First-principles data

GGA-PBEsol gives rock-salt MgO with 1 Sr for Mg in 16 formula units (stress-free) (remark: not checked against measurements) an energy relative to 0.937 rock-salt MgO + 0.063 rock-salt SrO of 138.9 meV per formula unit.